When CH3C(CH)O_ads on nickel (111) is calculated with rev-vdW-DF2, the shortest interfacial C–Ni bond, adsorbate C to surface Ni is 1.95 Å, the shortest interfacial O–Ni bond, adsorbate O to surface Ni is 1.93 Å, the longest intra-adsorbate C-H bond length is 1.12 Å, the d_max(C-C) within the adsorbate is 1.50 Å and the C–O bond length in the adsorbate is 1.28 Å. We ran rev-vdW-DF2 on cyclo[C(CHCH3)CHCHCHCH] adsorbate on the Ni-terminated δ-Ni2Si(100) facet (axes b < a < c) and found that its shortest interfacial C–Ni bond, adsorbate C to surface Ni is 2.03 Å and its d_max(C-C) within the adsorbate is 1.51 Å. When CH3C(CH3)N adsorbed on NiAl(110) exposing both Al and Ni atoms is calculated with rev-vdW-DF2, the shortest interfacial C–Ni bond, adsorbate C to surface Ni is 2.31 Å, the shortest interfacial N–Al bond, adsorbate N to surface Al is 1.95 Å, the shortest interfacial N–Ni bond, adsorbate N to surface Ni is 2.00 Å, the C–C bond length in the adsorbate is 1.51 Å and the C–N bond length in the adsorbate is 1.34 Å.